HSE06 on r2SCAN geometries gives Al-site V at an a+c mixed threading dislocation (TMD) in AlN [P63mc] (b = 1/3⟨11-23⟩, line direction [0001], slip plane (1-100), lowest-energy core found, one defect every 10.0 Å along the line) (remark: not checked against measurements) a ground-state charge of the core-segregated defect with EF at the middle of the band gap of 0.00 e, a thermodynamically stable defect charge state in bulk, midgap Fermi level of 0.00 e, a Fermi level above the bulk VBM at which the defect at the core changes between charge states +2 and +1 of 2.07 eV, a Fermi level above the bulk VBM at which the defect at the core changes between charge states +1 and 0 of 2.50 eV, a Fermi level above the bulk VBM at which the defect at the core changes between charge states 0 and -1 of 3.50 eV and an ε(+2/+1) − E_VBM in the bulk of 1.32 eV.

HSE06 on r2SCAN geometries predicts that substitutional B on the Ga site at a pure-edge threading dislocation (b = a) in GaN [P63mc] (Burgers vector 1/3⟨11-20⟩, line along [0001], glide plane (1-100), core structure: 5/7 ring, one defect per 10.4 Å of line) (remark: not checked against measurements) has a lowest-formation-energy charge state in the dislocation core, EF − EV = 51% of Eg of 0.00 e and a thermodynamically stable defect charge state in bulk, EF at 51% of the band gap above the VBM of 0.00 e.

r2SCAN meta-GGA predicts that an extra Rh atom in amorphous TeO2 (Fermi level at mid-gap) (remark: not checked against measurements; a learned potential made the glass; no lower charge was tried) has a thermodynamically stable charge state of 1 e.

DD-PBE0 on r2SCAN geometries predicts that iridium interstitial in amorphous Ta3N5 (EF = (E_VBM + E_CBM)/2) (remark: not checked against measurements; a learned potential made the glass) has a thermodynamically stable charge state of 3 e.

DD-PBE0 on r2SCAN geometries gives indium interstitial in amorphous Y2O3 (EF = (E_VBM + E_CBM)/2) (remark: not checked against measurements; a learned potential made the glass) a thermodynamically stable charge state of 3 e.

HSE06 on r2SCAN geometries gives substitutional Na on the Zn site at the Te-core 30° Shockley partial in ZnTe [F-43m] (Burgers vector 1/6⟨112⟩ on the (111) glide plane, line ∥ ⟨110⟩, lowest core energy found, defect spacing 17.3 Å along the line) (remark: not checked against measurements) a ground-state charge of the core-segregated defect with EF at the middle of the band gap of 1 e and a thermodynamically stable defect charge state in bulk, midgap Fermi level of -1 e.

HSE06 on r2SCAN geometries gives Be_i in CDO (SiCOH), CH3/Si = 2/3 (EF = (E_VBM + E_CBM)/2) (remark: not checked against measurements; the glass is a bond-switching model; no lower charge was tried) a thermodynamically stable charge state of 0.00 e.

HSE06 on r2SCAN geometries predicts that nickel interstitial in amorphous AlN (EF = (E_VBM + E_CBM)/2) (remark: not checked against measurements; a learned potential made the glass) has a thermodynamically stable charge state of 1 e.

r2SCAN meta-GGA gives rhodium interstitial in amorphous AlN (EF = (E_VBM + E_CBM)/2) (remark: not checked against measurements; a learned potential made the glass; no lower charge was tried) a thermodynamically stable charge state of -1 e.

HSE06 on r2SCAN geometries gives the selenium vacancy at the full screw dislocation in ZnSe [F-43m] (b = 1/2⟨110⟩, ξ ∥ ⟨110⟩, lowest-energy core among those found, 16.0 Å of line per defect) (remark: not checked against measurements) a ground-state charge of the core-segregated defect with EF at the middle of the band gap of 2 e, a thermodynamically stable defect charge state in bulk, midgap Fermi level of 2 e, a Fermi level above the bulk VBM at which the defect at the core changes between charge states +2 and 0 of 1.34 eV and an ε(+2/0) − E_VBM in the bulk of 1.40 eV.

HSE06 on r2SCAN geometries gives the arsenic vacancy at the full screw dislocation in GaAs [F-43m] (Burgers vector 1/2⟨110⟩, line along ⟨110⟩, core structure: glide set, reconstructed with a double period, one defect per 16.0 Å of line) (remark: not checked against measurements) a ground-state charge of the core-segregated defect with EF at the middle of the band gap of -1 e, a thermodynamically stable defect charge state in bulk, midgap Fermi level of 1 e, a Fermi level above the bulk VBM at which the defect at the core changes between charge states +1 and -1 of 0.53 eV, a Fermi level above the bulk VBM at which the defect at the core changes between charge states -1 and -3 of 1.13 eV, an ε(+3/+1) − E_VBM in the bulk of 0.08 eV and an ε(+1/-1) − E_VBM in the bulk of 0.80 eV.

PBEsol on r2SCAN geometries gives Y_i in a-SiOCN:H (11% H) (EF = (E_VBM + E_CBM)/2) (remark: not checked against measurements; the glass is a bond-switching model) a thermodynamically stable charge state of 1 e.

PBEsol on r2SCAN geometries predicts that gallium interstitial in amorphous Y2O3 (EF = (E_VBM + E_CBM)/2) (remark: not checked against measurements; a learned potential made the glass) has a thermodynamically stable charge state of 3 e.

HSE06 on r2SCAN geometries gives a single Mn impurity in porous organosilicate glass (SiCOH) with methyl groups numbering two-thirds of the Si atoms (EF = (E_VBM + E_CBM)/2) (remark: not checked against measurements; the glass is a bond-switching model; a higher charge may be more stable; no lower charge was tried) a thermodynamically stable charge state of 1 e.

HSE06 on r2SCAN geometries predicts that interstitial zinc at the 30° Shockley partial with an aluminum core in AlP [F-43m] (Burgers vector 1/6⟨112⟩, line along ⟨110⟩, glide plane (111), core structure: glide set, with its core atoms paired along the line, one defect per 15.5 Å of line) (remark: not checked against measurements) has a lowest-formation-energy charge state in the dislocation core, EF − EV = 55% of Eg of 2 e, a thermodynamically stable defect charge state in bulk, EF at 55% of the band gap above the VBM of 2 e and an ε(+2/0) − E_VBM in the bulk of 1.78 eV.

HSE06 on r2SCAN geometries gives substitutional Cu on the Si site at a pure-edge threading dislocation (b = a) in SiC [P63mc] (4H crystal, dislocation running along [0001], b = 1/3⟨11-20⟩, plane of glide (1-100), energetically preferred core of those found, line coverage of one defect per 10.1 Å) (remark: not checked against measurements) a ground-state charge of the core-segregated defect with EF at the middle of the band gap of -1 e, a thermodynamically stable defect charge state in bulk, midgap Fermi level of -1 e, a Fermi level above the bulk VBM at which the defect at the core changes between charge states 0 and -1 of 1.18 eV, an ε(+1/0) − E_VBM in the bulk of 0.06 eV, an ε(0/-1) − E_VBM in the bulk of 1.26 eV and an ε(-1/-2) − E_VBM in the bulk of 1.86 eV.

DD-PBE0 on r2SCAN geometries gives an extra Ni atom in amorphous SiOₓ with x = 1.75 (Fermi level at mid-gap) (remark: not checked against measurements; the glass is a bond-switching model) a thermodynamically stable charge state of 1 e.

r2SCAN meta-GGA predicts that an extra Ni atom in amorphous Si4O5N2 (Fermi level at mid-gap) (remark: not checked against measurements; a learned potential made the glass) has a thermodynamically stable charge state of 0.00 e.

HSE06 on r2SCAN geometries gives substitutional C on the As site at the B-core 90° Shockley partial in BAs [F-43m] (Burgers vector 1/6⟨112⟩, line along ⟨110⟩, glide plane (111), core structure: glide set, with the double-period reconstruction, one defect per 13.5 Å of line) (remark: not checked against measurements) a ground-state charge of the core-segregated defect with EF at the middle of the band gap of -1 e and a thermodynamically stable defect charge state in bulk, midgap Fermi level of -1 e.

r2SCAN meta-GGA predicts that an extra Ir atom in H-free amorphous silicon oxycarbide with 9% C (EF = (E_VBM + E_CBM)/2) (remark: not checked against measurements; the glass is a bond-switching model) has a thermodynamically stable charge state of 0.00 e.

HSE06 on r2SCAN geometries predicts that one additional Ca atom in an amorphous borosilicate network with four B atoms per 15 Si atoms (EF = (E_VBM + E_CBM)/2) (remark: not checked against measurements; the glass is a bond-switching model) has a thermodynamically stable charge state of 2 e.

r2SCAN meta-GGA gives calcium interstitial in amorphous HfO2 (EF = (E_VBM + E_CBM)/2) (remark: not checked against measurements; a learned potential made the glass) a thermodynamically stable charge state of 2 e.

r2SCAN meta-GGA predicts that cobalt interstitial in amorphous MgAl2O4 (EF = (E_VBM + E_CBM)/2) (remark: not checked against measurements; a learned potential made the glass) has a thermodynamically stable charge state of 1 e.

HSE06 on r2SCAN geometries predicts that interstitial He at the 90° Shockley partial in C [Fd-3m] (Burgers vector 1/6⟨112⟩, line along ⟨110⟩, glide plane (111), core structure: glide set, with the double-period reconstruction, one defect per 10.1 Å of line) (remark: not checked against measurements) has a ground-state charge of the core-segregated defect with EF at the middle of the band gap of 0.00 e and a thermodynamically stable defect charge state in bulk, midgap Fermi level of 0.00 e.

PBEsol on r2SCAN geometries predicts that titanium interstitial in amorphous HfAl2O5 (EF = (E_VBM + E_CBM)/2) (remark: not checked against measurements; a learned potential made the glass) has a thermodynamically stable charge state of 4 e.